Calculated properties

Fe2PdTe4 (No. 12), FM configuration | AM05 | maximum local spin moment 1.040 μB